Computed values

1. Na6CSe in P-6m2: PET-MAD-S 1.6 (machine-learned potential) single-crystal elastic constant C11 11.80 GPa, single-crystal elastic constant C12 47.91 GPa, single-crystal elastic constant C13 8.45 GPa, single-crystal elastic constant C33 40.92 GPa, single-crystal elastic constant C44 2.01 GPa